Computed values

| Crystal | Space group | Case | Method | Remark | Result |
|---|---|---|---|---|---|
| In3Al3P5As | P3m1 | - | DFT-PBEsol | - | hole effective mass (harmonic mean over directions) 0.257 m_0; G_H 35.83 GPa; aggregate Young's modulus Y (VRH) 92.43 GPa; C11 124.3 GPa; C12 52.07 GPa |
| Cu4SnPbTe6 | Cm | - | DFT (LDA) | - | formation energy -0.07 eV per atom |
| BaCu | R-3m | - | DFT-PBEsol | - | room-temperature resistivity 25.6 micro-ohm cm |
| AgZn2AlTe4 | I-42m | - | PET-OMat-S (machine-learned potential) | - | C44 24.61 GPa; Poisson's ratio (Voigt–Reuss–Hill average) 0.309; longitudinal sound velocity v_l (polycrystalline) 3.543 km s⁻¹; polycrystalline transverse sound velocity 1.863 km s⁻¹; Θ_D (elastic) 198.5 K |
| RbLi2SbBr6 | R-3 | - | vdW-DF-cx | - | lowest zone-center optical phonon frequency (negative if imaginary) 43.66 cm^-1 |
| Ru4NiPdAl4 | Amm2 | -1.5% uniaxial strain along [001], other dimensions held | DFT-PBEsol | without LO-TO splitting | ω_max(Γ) 379 cm^-1 |
| TiCu2Al | Fm-3m | - | DFT-r2SCAN | - | lowest zone-center optical phonon frequency (negative if imaginary) 143.8 cm^-1 |
| WFe2Ni | P4/mmm | - | optB88-vdW | - | atomic volume 11.9 A^3/atom |